Compound	Space group	Theory	Shear modulus of elasticity [GPa]	Young modulus [GPa]	Poisson's ratio ν	Density [g/cm3]	Hydrostatic bulk modulus [GPa]	Universal elastic anisotropy (AU)
trigonal CoNi₂	P3̄m1, trigonal	DFT (r2SCAN)	104	270	0.30	9.23	220	1.3